Formula, Case, Method, Remark, Result
polar orthorhombic Hf0.5Zr0.5O2 (space group 29) with cation-site Ba at 3.12% and compensating O vacancies on 1.56% of the O sublattice, "(111) film at 0% biaxial strain, one quasi-random Zr16Hf15BaO63 cell", r2SCAN+rVV10, -, effective coordination number of Ba 7.0; mean bond length of Ba 2.596 Å; effective coordination number of Hf 6.7; mean bond length of Hf 2.129 Å; effective coordination number of Zr 6.6; mean bond length of Zr 2.143 Å
a vacancy of Te beside a vacancy of Te across the layer in free-standing monolayer 2H-MoTe2, -, rev-vdW-DF2, not checked against measurements, binding energy (positive if they attract) (between neutral defects) 0.86 eV
PF2 adsorbate on the silicon-terminated (112) face of tetragonal-phase MoSi2, -, rev-vdW-DF2, this method missed its lab check, "formation energy (against HF(g), PH3(g) and H2(g)) -1.29 eV"
SiHF2 + Cl⁺ + 2e⁻ channel in the electron ionization of gas-phase SiHF2Cl, -, B2GP-PLYP-D3(BJ)//ωB97X-D3(BJ), not checked against measurements, thermochemical threshold energy at 0 K 17.81 eV
gas-phase SiH2Cl2 activation by Ru(CH2CHCHCH2)(CO)2 through oxidative addition to yield RuH(CH2CHCHCH2)(SiHCl2)(CO)2, -, transition-state theory with Eckart tunneling on PBE0-D3(BJ)//ωB97X-D3(BJ), the same calculation in ωB97M-V missed its lab check on rates; a far lower saddle may exist; may be far slower at low pressure, "log10 of the rate constant in cm³ molecule⁻¹ s⁻¹ (100 °C, high-pressure limit) -18.2; log10 of the rate constant in cm³ molecule⁻¹ s⁻¹ (200 °C, high-pressure limit) -17.5; log10 of the rate constant in cm³ molecule⁻¹ s⁻¹ (300 °C, high-pressure limit) -17.1; log10 of the rate constant in cm³ molecule⁻¹ s⁻¹ (400 °C, high-pressure limit) -16.7"
third transition state in the aqueous cleavage of the Si-O bond of Si(OH)3-OAs(OH)2 (a cluster model of arsenic-doped oxide) by HF2⁻, "3 further explicit waters, etchant at 1 mol/L, associative path; at this point: Si-O breaks", ωB97M-V/SMD//B3LYP-D4, -, Si-O Wiberg bond order (bond to the leaving group) 0.23; intrinsic atomic orbital charge on the central Si 1.93 e; intrinsic atomic orbital charge on the leaving O -0.81 e
"amorphous Si3N4 film surface with NH2 and NH site densities of 4.3 and 4.3 nm⁻², respectively", "reaction [C5H7O2]* + Hf(OtBu)4 → OtBu* + [C5H7O2]Hf(OtBu)3 (Hf(OtBu)4 = tetrakis(tert-butoxo)hafnium) at a full inhibitor layer of acetylacetone (enol) (bound by Hacac + NH2* → C5H7O2* + NH3; 3.4 per nm²), 1.16 nm² cell, gas at 10 Pa", transition-state theory on r2SCAN+rVV10, "not checked against measurements; crowded by its periodic images; from a constrained structure, not a true saddle; its edge-sharing tetrahedra may be unusually reactive; one patch of a glass that a learned potential made; the slab has a lower form; with estimated vibrations", Arrhenius activation energy of the reaction from the adsorbed state (250 °C) 7.03 eV; log10 of the prefactor of the reaction from the adsorbed state in s⁻¹ (250 °C) 10.0; log10 of the rate constant of the reaction from the adsorbed state in s⁻¹ (250 °C) -57.6
surface step RuH(PF3)2(ads) → RuH(PF3)(ads) + PF3(ads) on CsCl-structured RuSi(110) with mixed Ru/Si termination, -, r2SCAN+rVV10//rev-vdW-DF2, the same calculation in rev-vdW-DF2 missed its lab check, activation barrier from the adsorbed reactant 1.15 eV